Simulation summary

Q: What does r²SCAN give for Cr migration by the interstitial mechanism in SiC in P63mc (4H, charge +1, unpaired electrons: 1) (remark: If the spin changes on the way, to 3 unpaired electrons, the barrier in r2SCAN could be as low as 3.01 eV; If the spin changes on the way, to 3 unpaired electrons, the barrier in HSE06 could be as low as 3.01 eV; If the spin changes on the way, to 5 unpaired electrons, the barrier in r2SCAN in the smaller cell could be as low as 3.12 eV)?
A: The migration energy in the (0 0 1) plane is 3.22 eV.

Task: estimate the HSE06 result for Cr interstitial migration in polar orthorhombic hafnium dioxide in Pca2₁, #29 (neutral charge state, unpaired electrons: 2) (remark: If the spin changes on the way, to 4 unpaired electrons, the barrier in r2SCAN could be as low as 1.75 eV; If the spin changes on the way, to 4 unpaired electrons, the barrier in HSE06 could be as low as 1.60 eV).
Answer: migration barrier height along [0 0 1] 2.27 eV

Q: What does r²SCAN give for Al interstitial migration in zinc-blende boron nitride in F4̄3m, #216 (1+ charge state) (remark: At the highest saddle the closed shell isn't the lowest electronic state)?
A: The 3D migration barrier is 4.08 eV.